Calculations on substitutional Mn on the Si site (MnSi) in α-Si3N4 (site 6c at 0.08 0.51 0, in the growth that favours it most) with r²SCAN with HSE06 band edges (remark: further charges may be stable) yield a formation energy with Fermi level at valence band top (charge +1) of 1.15 eV.

With r²SCAN with HSE06 band edges, we obtain for C on O's site in CaB4O7 (space group Pmn21) (site 4b at 0.23 0.86 0.66, in the growth that favours it most) (remark: further charges may be stable) a formation energy with Fermi level at valence band top (charge +2) of -0.41 eV.

Calculations on substitutional Re on the B site (ReB) in hexagonal BN (in the growth that favours it most) with r²SCAN+rVV10 with HSE06 band edges yield a formation energy with Fermi level at valence band top (charge -3) of 20.93 eV.

Calculations on substitutional Al on the Pb site (AlPb) in Na4PbO4 (space group #2) (in the growth that favours it most) with r²SCAN with HSE06 band edges yield a formation energy with Fermi level at valence band top (charge 0) of 0.68 eV.

With r²SCAN with HSE06 band edges, we obtain for Zn on the Be site (ZnBe) in Zn3BeO4 (space group #31) (in the growth that favours it most) a formation energy with Fermi level at valence band top (charge +1) of 0.42 eV and a formation energy with Fermi level at valence band top (charge 0) of 0.27 eV.

With r²SCAN with HSE06 band edges, we obtain for S on the F site (SF) in BaAgSF (space group #129) (in the growth that favours it most) a formation energy with Fermi level at valence band top (charge 0) of 2.31 eV.

With r²SCAN with HSE06 band edges, we obtain for substitutional As on the Dy site (AsDy) in C-type Dy2O3 (site 8a at 0 0 0, in the growth that favours it most) a formation energy with Fermi level at valence band top (charge +1) of -0.22 eV.

Calculations on Y on Ba's site in Ba2LaNbO6 (space group C2/m) (in the growth that favours it most) with r²SCAN with HSE06 band edges (remark: further charges may be stable) yield a formation energy with Fermi level at valence band top (charge +1) of -1.53 eV and a formation energy with Fermi level at valence band top (charge 0) of 2.61 eV.

Calculations on interstitial Ca (Ca_i) in Ca3Al2O6 (space group #139) (in the growth that favours it most) with r²SCAN with HSE06 band edges (remark: further charges may be stable) yield a formation energy with Fermi level at valence band top (charge +2) of -1.71 eV and a formation energy with Fermi level at valence band top (charge +1) of 1.63 eV.

Calculations on substitutional Ni on the Hf site (NiHf) in ferroelectric orthorhombic HfO2 (in the growth that favours it most) with r²SCAN with HSE06 band edges (remark: further charges may be stable) yield a formation energy with Fermi level at valence band top (charge -4) of 16.32 eV.

Calculations on substitutional vanadium on the Tb site in TbSF (space group #129) (in the growth that favours it most) with r²SCAN with HSE06 band edges yield a formation energy with Fermi level at valence band top (charge +2) of 0.91 eV and a formation energy with Fermi level at valence band top (charge +1) of 1.04 eV.

With r²SCAN with HSE06 band edges, we obtain for substitutional Gd on the Li site (GdLi) in Li8Nb2O9 (space group #2) (site 2i at 0.29 0.63 0.05, in the growth that favours it most) (remark: further charges may be stable) a formation energy with Fermi level at valence band top (charge +2) of -5.99 eV, a formation energy with Fermi level at valence band top (charge +1) of -1.84 eV and a formation energy with Fermi level at valence band top (charge 0) of 2.58 eV.

Calculations on W on the Mg site (WMg) in Mg3WN4 (space group #31) (site 4b at 0.25 0.33 0.5, in the growth that favours it most) with r²SCAN with HSE06 band edges yield a formation energy with Fermi level at valence band top (charge +4) of -3.52 eV, a formation energy with Fermi level at valence band top (charge +3) of -2.47 eV, a formation energy with Fermi level at valence band top (charge +2) of -0.72 eV and a formation energy with Fermi level at valence band top (charge +1) of 1.57 eV.

Calculations on substitutional C on the O site (CO) in Bi2W2O9 (space group #60) (site 8d at 0.25 0.01 0.41, in the growth that favours it most) with r²SCAN with HSE06 band edges (remark: further charges may be stable) yield a formation energy with Fermi level at valence band top (charge +2) of -0.36 eV.

With r²SCAN with HSE06 band edges, we obtain for interstitial Sr (Sr_i) in Sr(OH)2 (space group #62) (in the growth that favours it most) (remark: further charges may be stable) a formation energy with Fermi level at valence band top (charge +1) of 0.35 eV.

With r²SCAN with HSE06 band edges, we obtain for substitutional Cl on the O site (ClO) in BaZn2O3 (space group #71) (site 2c at 0.5 0.5 0, in the growth that favours it most) (remark: further charges may be stable) a formation energy with Fermi level at valence band top (charge +1) of 0.05 eV.

With r²SCAN with HSE06 band edges, we obtain for Cl on O's site in ErBi2O4Cl (space group P4/mmm) (in the growth that favours it most) (remark: further charges may be stable) a formation energy with Fermi level at valence band top (charge +1) of 0.01 eV.

With r²SCAN with HSE06 band edges, we obtain for substitutional Si on the B site (SiB) in calcite-type InBO3 (in the growth that favours it most) (remark: further charges may be stable) a formation energy with Fermi level at valence band top (charge +1) of -1.10 eV.

Calculations on substitutional Cr on the Li site (CrLi) in Rb2Li14Pb3O14 (space group #71) (site 8l at 0 0.35 0.27, in the growth that favours it most) with r²SCAN with HSE06 band edges (remark: further charges may be stable) yield a formation energy with Fermi level at valence band top (charge +2) of 0.01 eV.

Calculations on Zr on Hf's site in HfZrO4 (space group Cmmm) (in the growth that favours it most) with r²SCAN with HSE06 band edges yield a formation energy with Fermi level at valence band top (charge 0) of 0.06 eV and a formation energy with Fermi level at valence band top (charge -2) of 11.25 eV.

Calculations on substitutional Er on the Hf site (ErHf) in Hf3O3N2 (space group #63) (site 4c at 0 0.19 0.25, in the growth that favours it most) with r²SCAN with HSE06 band edges (remark: further charges may be stable) yield a formation energy with Fermi level at valence band top (charge 0) of 2.74 eV and a formation energy with Fermi level at valence band top (charge -1) of 3.20 eV.

Calculations on substitutional Mn on the Mg site (MnMg) in MgZnS2 (space group #115) (in the growth that favours it most) with r²SCAN with HSE06 band edges yield a formation energy with Fermi level at valence band top (charge +3) of 0.06 eV, a formation energy with Fermi level at valence band top (charge +2) of -0.53 eV, a formation energy with Fermi level at valence band top (charge +1) of -0.54 eV and a formation energy with Fermi level at valence band top (charge 0) of 0.01 eV.

Calculations on substitutional W on the Ta site (WTa) in Ag2Ta4O11 (space group #167) (site 6b at 0 0 0, in equilibrium with the phases into which the crystal would decompose) with r²SCAN with HSE06 band edges yield a formation energy with Fermi level at valence band top (charge +1) of -1.32 eV, a formation energy with Fermi level at valence band top (charge 0) of 2.01 eV, a formation energy with Fermi level at valence band top (charge -1) of 5.52 eV and a formation energy with Fermi level at valence band top (charge -2) of 9.27 eV.

With r²SCAN with HSE06 band edges, we obtain for substitutional Nb on the Ti site (NbTi) in Cs3LiTi7O16 (space group #1) (site 1a at 0.28 0.4 0.37, in the growth that favours it most) a formation energy with Fermi level at valence band top (charge +1) of -3.54 eV, a formation energy with Fermi level at valence band top (charge 0) of 0.28 eV and a formation energy with Fermi level at valence band top (charge -1) of 4.64 eV.